Calculated properties

1. gaseous IO, name: iodine monoxide: ωB97X-D3(BJ) O–I separation 1.864 Å